First-principles data

[HSE06 on r²SCAN geometries] amorphous InGaZnO4 (cooled at 3 K/ps), In atom (with a share of the trapped electrons; neighbours O at 2.09, 2.11, 2.14 and 2.33 Å; nearest metal Ga at 2.63 Å; 1.98 Å from the defect) at an O vacancy holding one H (charge -1; as H on metal; the missing O was bonded to 2 In, 1 Ga and 1 Zn; nearest metals Zn at 1.7 Å, Ga at 1.7 Å, In at 2.0 Å, In at 2.3 Å and Zn at 3.2 Å) (remark: such values missed their lab check, which had only other elements; a learned potential made the glass; it may ionize in a larger cell; metals trap two of the electrons, and in HSE06 such forms are almost never as stable as charge +1): QCC C_Q for In-115 = 198 MHz, η (EFG) = 0.52